First-principles data

With ωB97M-V//ωB97X-D3(BJ), we obtain for an intermediate of the gas-phase ligand exchange Al(CH3CH(CH3)O)(CH3)2 + SiH2Cl2 → Al(CH3)2Cl + SiH2ClOCH(CH3)2 (singlet, with both the old and the new bonds, off the path) (remark: not checked against measurements) an enthalpy relative to the separated reactants at 298 K of -63.0 kJ/mol.
With PBE0-D3(BJ)//ωB97X-D3(BJ), we obtain for the product complex of the gas-phase protolysis CoCp2 + CH3OH → Co(CH3O)Cp + CpH (doublet) (remark: not checked against measurements) an enthalpy relative to the separated reactants at 298 K of 51.3 kJ/mol.